Calculated properties

| formula | system | theory | remark | result |
|---|---|---|---|---|
| glassy TiO₂ | reaction Ti-O + HF → Ti-F + H-O of one molecule with one Ti-O bond, attack at the Ti of one TiO5 unit, 1.79 Å bond picked for low final-state energy, leaving O shared by 2 Ti with a bridging angle of 138° | r²SCAN on r²SCAN+rVV10 geometries | barely checked against measurements; a learned potential made the glass; other bonds change too; probably about 0.2 eV too low, to judge by coupled cluster on molecules; the search is unsure in glasses with a metal; the attacked bond doesn't fully break | TS energy (relative to the isolated molecule and bare glass) 0.44 eV; transition-state energy above the molecule's lowest state beside the bond 0.61 eV |
| amorphous Si3N4 with 4.3 NH2 and 4.3 NH per nm² | reaction [CH3O3S]* + Ru(EtCp)2 → EtCp* + [CH3O3S]Ru(EtCp) (Ru(EtCp)2 = bis(ethylcyclopentadienyl)ruthenium) at a full inhibitor layer of methanesulfonic acid (bound by MeSO3H + NH2* → CH3SO3* + NH3; 3.4 per nm²), 1.16 nm² cell | optB88-vdW//r²SCAN+rVV10 | not checked against measurements; from a constrained structure, not a true saddle; its edge-sharing tetrahedra may be unusually reactive; one patch of a glass that a learned potential made; the slab has a lower form | transition-state energy referenced to the reactants at infinite separation 4.93 eV; Ea from the adsorbed state 5.92 eV |
| clean (0001) facet of Ru | reaction Hf(MeCp)2Me(OMe) → C14H19HfO* + H* (by C-H scission; Hf(MeCp)2Me(OMe) = methoxo(methyl)bis(methylcyclopentadienyl)hafnium) at a full inhibitor layer of acetic acid (bound by AcOH → C2H3O2* + ½ H2; 7.6 per nm²), less one molecule per cell,, 1.57 nm² surface unit cell | optB88-vdW//r²SCAN+rVV10 | not checked against measurements | transition-state energy referenced to the reactants at infinite separation 1.26 eV; Ea from the adsorbed state 2.08 eV; change in transition-state energy on inhibition, inhibited minus uninhibited, most favourable site on each surface 2.84 eV |
| hydroxylated m-ZrO₂(1̄11), bridging OH coverage 4.5 nm⁻² | reaction O-[C4H12NSi]* + Zr(NMe2)4 → O-Zr(NMe2)3* + [C4H12NSi]NMe2* (Zr(NMe2)4 = tetrakis(dimethylamido)zirconium) at a full inhibitor layer of bis(dimethylamino)dimethylsilane (bound by SiMe2(NMe2)2 + H* → SiC4H12N* + C2H7N; 2.3 per nm²), less one molecule per cell,, 1.33 nm² surface unit cell | r²SCAN+rVV10 | not checked against measurements; an unconfirmed saddle | transition-state energy referenced to the reactants at infinite separation 1.90 eV; Ea from the adsorbed state 3.98 eV |
| OH-terminated amorphous SiO₂ (4.1 OH nm⁻²) | reaction O-[C5H13O2Si]* + HfCp2Me2 → O-Hf(C5H5)2Me* + [C5H13O2Si]Me (HfCp2Me2 = bis(cyclopentadienyl)dimethylhafnium) at a full inhibitor layer of trimethoxy(propyl)silane (bound by Si(nPr)(OMe)3 + H* → SiC5H13O2* + CH4O; 2.8 per nm²), 1.45 nm² surface unit cell | r²SCAN+rVV10 | not checked against measurements; from a constrained structure, not a true saddle; one patch of a glass that a learned potential made; the slab has a lower form | transition-state energy referenced to the reactants at infinite separation 2.60 eV; Ea from the adsorbed state 3.20 eV |
| model ruthenium native oxide, disordered RuO₂ on Ru(0001), OH density 3.8 per nm² | reaction HfCl4 → HfCl3* + Cl* at a full inhibitor layer of (dimethylamino)trimethylsilane (bound by SiMe3(NMe2) + H* → SiC3H9* + C2H7N; 2.5 per nm²), less one molecule per cell,, 1.57 nm² surface unit cell | optB88-vdW//r²SCAN+rVV10 | not checked against measurements; its electronic state is in doubt; one patch of a glass that a learned potential made | transition-state energy referenced to the reactants at infinite separation -0.89 eV; Ea from the adsorbed state 1.49 eV; change in transition-state energy on inhibition, inhibited minus uninhibited, most favourable site on each surface 0.97 eV; reaction energy before product desorption, relative to the separated reactants -1.89 eV |
| clean (111) facet of Cu | reaction Ru(dmbd)(CO)3 → Ru(dmbd)(CO)2* + CO* (Ru(dmbd)(CO)3 = tricarbonyl(2,3-dimethylbutadiene)ruthenium) at a full inhibitor layer of acetic acid (bound by AcOH → C2H3O2* + ½ H2; 6.7 per nm²), less one molecule per cell,, 1.48 nm² surface unit cell | optB88-vdW//r²SCAN+rVV10 | not checked against measurements; a higher saddle may lie on the way; a surface atom is drawn up, over an unknown barrier; an unconfirmed saddle | transition-state energy referenced to the reactants at infinite separation 1.41 eV; Ea from the adsorbed state 2.19 eV |
| OH-terminated amorphous Al₂O₃ (7.2 OH nm⁻²) | reaction [C2H5O]* + HfCl4 → Cl* + [C2H5O]HfCl3 at a full inhibitor layer of ethanol (bound by EtOH + OH* → C2H5O* + H2O; 5.4 per nm²), less one molecule per cell,, 1.11 nm² surface unit cell | ωB97M-V//r²SCAN+rVV10 | not checked against measurements; from a constrained structure, not a true saddle; one patch of a glass that a learned potential made; the products lie above the transition state; the slab has a lower form | transition-state energy referenced to the reactants at infinite separation -0.62 eV |
| amorphous HfO2 with 6.7 OH per nm² | reaction TiCl4 → TiCl3* + Cl*, 1.19 nm² cell | r²SCAN+rVV10 | this method missed its lab check on barriers; a lower path may exist; a proton moves first, over the path's highest saddle; one patch of a glass that a learned potential made; other bonds change too | transition-state energy (relative to the separated reactants, after a proton's move) -1.68 eV |
| bare Mo(110) | reaction MoO2Cl2 → MoO2Cl* + Cl* at a full inhibitor layer of 3-hexyne (bound by hexyne → C6H9* + ½ H2; 3.3 per nm²), 1.54 nm² cell | r²SCAN+rVV10 | not checked against measurements; the top may be a constrained point on the way into the layer | transition-state energy referenced to the reactants at infinite separation -0.31 eV |
| bare Pt(111) | reaction MoO2Cl2 → MoO2Cl* + Cl* at a full inhibitor layer of acetylacetone (enol) (bound by Hacac → C5H7O2* + ½ H2; 2.4 per nm²), less one molecule per cell,, 1.67 nm² cell | rev-vdW-DF2//r²SCAN+rVV10 | not checked against measurements | transition-state energy referenced to the reactants at infinite separation -1.40 eV; Ea from the adsorbed state 0.10 eV; change in transition-state energy on inhibition, inhibited minus uninhibited, most favourable site on each surface -0.31 eV; reaction energy before product desorption, relative to the separated reactants -1.49 eV |
| clean TiN(100) | reaction [C5H7O2]* + MoOF4 → F* + [C5H7O2]MoOF3* at a full inhibitor layer of acetylacetone (enol) (bound by Hacac → C5H7O2* + ½ H2; 3.4 per nm²), 1.78 nm² surface unit cell | optB88-vdW//r²SCAN+rVV10 | not checked against measurements | transition-state energy referenced to the reactants at infinite separation 0.01 eV; reaction energy before product desorption, relative to the separated reactants -0.83 eV |
| amorphous SiOCN with 11 at.% H (Si₄₀O₄₀N₁₈C₁₀H₁₄ model) | reaction Si-N + H2O → Si-OH + H-N of one molecule with one Si-N bond, lowest located in a site search for this bond type | rev-vdW-DF2 on r²SCAN+rVV10 geometries | barely checked against measurements; the glass is a bond-switching model; probably about 0.2 eV too low, to judge by coupled cluster on molecules; the attacked bond doesn't fully break | TS energy (relative to the isolated molecule and bare glass) 0.21 eV |
| hydrogen-passivated Si₀.₅Ge₀.₅(100)-(2×1) surface with a single H on every dimer atom | reaction Si-H* + SiH2Cl2 → Si-Cl* + SiH3Cl, 1.22 nm² surface unit cell | ωB97M-V//r²SCAN+rVV10 with a CCSD(T) cluster correction | r2SCAN+rVV10 missed its lab check on barriers; one random arrangement of the alloy | transition-state energy referenced to the reactants at infinite separation 1.30 eV |
| a-Si₂N₂O with mixed termination (1.7 NH₂ + 3.4 OH + 3.4 NH per nm²) | reaction O-[C3H9Si]* + HfCl4 → O-HfCl3* + [C3H9Si]Cl at a full inhibitor layer of (dimethylamino)trimethylsilane (bound by SiMe3(NMe2) + H* → SiC3H9* + C2H7N; 2.5 per nm²), 1.18 nm² surface unit cell | rev-vdW-DF2//r²SCAN+rVV10 | not checked against measurements; its edge-sharing tetrahedra may be unusually reactive; one patch of a glass that a learned potential made; the slab has a lower form | transition-state energy referenced to the reactants at infinite separation 1.57 eV; Ea from the adsorbed state 1.84 eV; reaction energy before product desorption, relative to the separated reactants 0.39 eV; overall reaction energy, separated reactants to separated products 0.90 eV |
| clean (110) facet of W | reaction [I]* + Hf(NMe2)4 → NMe2* + [I]Hf(NMe2)3 (Hf(NMe2)4 = tetrakis(dimethylamido)hafnium) at a full inhibitor layer of iodoethane (bound by EtI → C2H4* + I* + ½ H2; 2.7 per nm²), 1.48 nm² surface unit cell | rev-vdW-DF2//r²SCAN+rVV10 | not checked against measurements; an unconfirmed saddle | transition-state energy referenced to the reactants at infinite separation 1.04 eV; Ea from the adsorbed state 1.72 eV |
| silicon-rich a-SiN:H ([H] = 13 at.%, cell composition Si₅₂N₅₆H₁₆) | reaction Si-H + HF → Si-F + H2 of one molecule with one Si-H bond, single representative site, d(Si–H) = 1.48 Å, attacked Si coordination: 1 H + 3 N, leaving H coordination: 1 Si | PBE0-D3(BJ) on r²SCAN+rVV10 geometries | barely checked against measurements; the glass is a bond-switching model; probably about 0.2 eV too low, to judge by coupled cluster on molecules | TS energy (relative to the isolated molecule and bare glass) 1.37 eV; transition-state energy above the molecule's lowest state beside the bond 1.77 eV |
| wurtzite-structure (B4) CoO(0001) with 5.7 bridging OH per nm², standing in for the native oxide of cobalt | reaction [C5H7O2]* + Ru(tmm)(CO)3 → [C5H7O2]Ru(tmm)(CO)2* + CO (Ru(tmm)(CO)3 = tricarbonyl(trimethylenemethane)ruthenium) at a full inhibitor layer of acetylacetone (enol) (bound by Hacac + OH* → C5H7O2* + H2O; 2.8 per nm²), less one molecule per cell,, 1.40 nm² surface unit cell | optB88-vdW//r²SCAN+rVV10 | not checked against measurements; a higher saddle may lie on the way; this method nearly closes the oxide's gap | transition-state energy referenced to the reactants at infinite separation 1.82 eV; Ea from the adsorbed state 2.60 eV |
| amorphous organosilicate dielectric (SiCOH) with a CH₂ bridge fraction of 0.25 (model composition Si₃₂C₁₆O₄₈H₃₂) | reaction Si-C + HCl → Si-Cl + H-C of one molecule with one Si-C bond, one site picked for a low-lying TS, d(Si–C) = 1.87 Å, attacked Si bound to 2 O + 2 C, leaving C to 2 H + 2 Si, ∠Si–C–X = 109°, 110°, 111° | r²SCAN on r²SCAN+rVV10 geometries | barely checked against measurements; the glass is a bond-switching model; probably about 0.2 eV too low, to judge by coupled cluster on molecules | TS energy (relative to the isolated molecule and bare glass) 1.42 eV; transition-state energy above the molecule's lowest state beside the bond 1.70 eV |
| glassy Y₂Si₂O₇ | reaction Si-O + H2O → Si-OH + H-O of one molecule with one Si-O bond, lowest located in a site search for this bond type | r²SCAN+rVV10 | barely checked against measurements; a learned potential made the glass; probably about 0.2 eV too low, to judge by coupled cluster on molecules; the search is unsure in glasses with a metal; the molecule may have easier ways to react; the attacked bond doesn't fully break; includes a lasting rearrangement of the glass; a higher saddle may lie on the way | TS energy (relative to the isolated molecule and bare glass) -0.06 eV |
| H-covered Si(001)-(2×1) with unrebonded SB step edges, apart from the reacting sites | reaction SiH2(g) → SiH2* (addition to dangling bonds; the Si atom bridges the two sites) at two neighbouring atoms of a step's edge (bare Si and bare Si), surface cell area 4.73 nm² | HSE06-D3(BJ)//r²SCAN+rVV10 | r2SCAN+rVV10 missed its lab check on barriers; a barrierless path may exist; a spin crossing wasn't calculated; a structure isn't fully relaxed | apparent barrier referenced to separated reactants -2.75 eV |
| Cu₂O(100) model of the Cu native oxide, with 5.6 bridging OH sites per nm² | reaction HfI4 → HfI3* + I* (with one of the surface's OH pulled off it and onto the Hf in the product's settled form), 1.43 nm² surface unit cell | rev-vdW-DF2//r²SCAN+rVV10 | r2SCAN+rVV10 missed its lab check on barriers; a lower path may exist; the saddle covers only part of the step | transition-state energy referenced to the reactants at infinite separation -1.09 eV |
| amorphous Si₄₄O₆₆ cell representing SiOₓ at x = 1.5 | reaction Si-Si + H2O → Si-OH + H-Si of one molecule with one Si-Si bond, at one 2.41 Å bond picked for a low transition state, with the attacked Si bonded to 2 O and 2 Si, and the leaving Si to 4 Si at angles of 97°, 118° and 121° to the bond | rev-vdW-DF2 on r²SCAN+rVV10 geometries | barely checked against measurements; the glass is a bond-switching model; probably about 0.2 eV too low, to judge by coupled cluster on molecules | TS energy (relative to the isolated molecule and bare glass) 1.21 eV; transition-state energy above the molecule's lowest state beside the bond 1.15 eV |